AlN, Zn_i center, q = +2 | PBEsol | d(Zn–Al) to the closest Al atom 2.33 Å | radial force constant of the shortest Zn–Al pair 8.4 eV/Å² | distance from Zn to each of its 2nd to 3rd closest Al neighbors 2.43 Å | Zn–Al stretching force constant for the 2nd to 3rd nearest Al atoms 6.4 eV/Å² | Zn–Al distance (4th to 5th nearest Al atoms) 2.47 Å | Zn–Al stretching force constant for the 4th to 5th nearest Al atoms 5.9 eV/Å²